DFT results

formula	space group	case	theory	remark	result
cubic AuAl	Pm-3m, No. 221	cell parameters taken from PdAl	optB88-vdW	-	density of states within about 0.2 eV of the Fermi energy 0.304 states/eV per atom; mean Fermi speed 10.65 10⁵ m/s
cubic ScRuRhGa	F-43m, No. 216	-	WC	-	density of states within about 0.2 eV of the Fermi energy 0.690 states/eV per atom; mean Fermi speed 4.104 10⁵ m/s
V2CGe	R-3m	-	r²SCAN+SOC	-	density of states within about 0.2 eV of the Fermi energy 0.905 states/eV per atom; mean Fermi speed 3.391 10⁵ m/s
tetragonal Ni2B	I4/mcm, No. 140	8 GPa	HSE12s	-	density of states within about 0.2 eV of the Fermi energy 0.355 states/eV per atom
tetragonal Mg2HfZn3	P4/mmm, No. 123	-	GGA-PBEsol	-	density of states within about 0.2 eV of the Fermi energy 0.370 states/eV per atom; modulus of rigidity (Hill average) 43.39 GPa; aggregate Young's modulus Y (VRH) 108.7 GPa; elastic stiffness coefficient c11 105.2 GPa; elastic stiffness coefficient c12 64.37 GPa; elastic stiffness coefficient c13 55.14 GPa
NiAs-type SnCu	P63/mmc, No. 194	-	TPSS	-	density of states within about 0.2 eV of the Fermi energy 0.330 states/eV per atom; mean Fermi speed 11.72 10⁵ m/s
rhombohedral La2GaCoO6	R-3, No. 148	cell parameters taken from La2InGaO6	GGA-PBEsol	doubtful: two programs disagree under PBEsol	density of states within about 0.2 eV of the Fermi energy 0.784 states/eV per atom
tetragonal SrScSn	P4/nmm, No. 129	-	r²SCAN	-	density of states within about 0.2 eV of the Fermi energy 1.338 states/eV per atom; direction-averaged Drude plasma frequency 1.893 eV; free-carrier plasma energy in the ab plane 2.016 eV; c-axis Drude plasma frequency 1.619 eV; directionally averaged resistivity–mean free path product 23.29 10⁻¹⁶ Ω m²; bulk resistivity × MFP, basal plane 21.27 10⁻¹⁶ Ω m²
tetragonal InPb	P4/mmm, No. 123	-	GGA-PBEsol	-	density of states within about 0.2 eV of the Fermi energy 0.496 states/eV per atom; mean Fermi speed 12.50 10⁵ m/s
Y2PdSn3	Cm	-	vdW-DF3-opt1	-	density of states within about 0.2 eV of the Fermi energy 0.612 states/eV per atom
Y5Mg	P-6m2	-	HSEsol+SOC	-	density of states within about 0.2 eV of the Fermi energy 1.360 states/eV per atom
orthorhombic CuAuIn	Imma, No. 74	-	rVV10	-	density of states within about 0.2 eV of the Fermi energy 0.273 states/eV per atom
orthorhombic Y2IrSi	Amm2, No. 38	-	DFT-LDA	-	density of states within about 0.2 eV of the Fermi energy 0.654 states/eV per atom; mean Fermi speed 3.160 10⁵ m/s
YWO4	Cmmm	-3% biaxial strain in the (001) plane	BEEF-vdW	-	density of states within about 0.2 eV of the Fermi energy 0.434 states/eV per atom; strain energy per atom 21.43 meV/atom; average in-plane stress (tensile positive) -8.636 GPa
orthorhombic In2Ga2N3As	Pmm2, No. 25	cell parameters taken from In2Al2N3As	r²SCAN	-	density of states within about 0.2 eV of the Fermi energy 0.094 states/eV per atom
tetragonal Y3ScAu4	P4/mmm, No. 123	-	DFT-LDA	-	density of states within about 0.2 eV of the Fermi energy 0.671 states/eV per atom
tetragonal TaCuAl	I4mm, No. 107	-	HSE03+SOC	-	density of states within about 0.2 eV of the Fermi energy 0.344 states/eV per atom; mean Fermi speed 5.952 10⁵ m/s
tetragonal YNiInSi2	I-4m2, No. 119	-	DFT-LDA	-	density of states within about 0.2 eV of the Fermi energy 0.428 states/eV per atom
orthorhombic La2Au4ZnGaIn2	C222, No. 21	-	PBEsol+SOC	-	density of states within about 0.2 eV of the Fermi energy 0.552 states/eV per atom
trigonal Sc3PtZn2	P-3m1, No. 164	-	optB86b-vdW	-	density of states within about 0.2 eV of the Fermi energy 0.698 states/eV per atom
trigonal ordered Ga0.75Al0.25P0.5Sb0.5	P3m1, No. 156	under uniaxial strain of -2% in the [11-20] direction	SCAN	-	density of states within about 0.2 eV of the Fermi energy 0.028 states/eV per atom
Mg2Zr2Zn	I4/mmm	-	DFT-LDA	-	density of states within about 0.2 eV of the Fermi energy 0.666 states/eV per atom
cubic BaPt4Cd	F-43m, No. 216	ε_biax = +2% in the (001) plane, all other strains zero	HSE	-	density of states within about 0.2 eV of the Fermi energy 0.481 states/eV per atom; strain energy per atom 13.43 meV/atom; average in-plane stress (tensile positive) 5.255 GPa
CsCl-type RuSi	Pm-3m, No. 221	-	GGA-PBEsol	-	density of states within about 0.2 eV of the Fermi energy 0.113 states/eV per atom
Mo2Ru	I4/mmm	-	rMS-RPBEl	-	density of states within about 0.2 eV of the Fermi energy 1.152 states/eV per atom; mean Fermi speed 4.395 10⁵ m/s
hexagonal Nb2AuC	P63/mmc, No. 194	-	r²SCAN+SOC	-	density of states within about 0.2 eV of the Fermi energy 0.522 states/eV per atom
cubic TaPt3	Pm-3m, No. 221	-	OFR2	-	density of states within about 0.2 eV of the Fermi energy 1.261 states/eV per atom; mean Fermi speed 2.553 10⁵ m/s
tetragonal Zr2NiAu	P4mm, No. 99	-	r²SCAN	-	density of states within about 0.2 eV of the Fermi energy 0.620 states/eV per atom; mean Fermi speed 4.019 10⁵ m/s; direction-averaged Drude plasma frequency 4.161 eV; free-carrier plasma energy in the ab plane 4.195 eV; c-axis Drude plasma frequency 4.092 eV; directionally averaged resistivity–mean free path product 13.46 10⁻¹⁶ Ω m²
monoclinic Y2Cu3Ga	Cm, No. 8	-	optPBE-vdW	-	density of states within about 0.2 eV of the Fermi energy 0.661 states/eV per atom
tetragonal LaAuGa6	P4/mmm, No. 123	5 GPa	HSE12s	-	density of states within about 0.2 eV of the Fermi energy 0.180 states/eV per atom
tetragonal LiNi2P2	I4/mmm, No. 139	ε_biax = +4.5% in the (001) plane, all other strains zero	r²SCAN+rVV10	-	density of states within about 0.2 eV of the Fermi energy 0.520 states/eV per atom
orthorhombic TiMo5CuAg	Pmm2, No. 25	-	rev-vdW-DF2	-	density of states within about 0.2 eV of the Fermi energy 1.087 states/eV per atom